DFT results

Task: estimate the DFT-HSE06 result for Sr2Au2AsP (space group Amm2).
Answer: theoretical band gap 0.61 eV

Q: What does r2SCAN+D3(BJ)-ATM give for Ca$_{2}$CuNRh (space group P4/mmm, no. 123)?
A: The theoretical band gap is 0.00 eV.